First-principles data

formula  space group  functional  remark  electron effective mass [m_0]
KScTi$_{2}$O$_{6}$  P4/mmm  DFT (PBEsol)  doubtful  0.56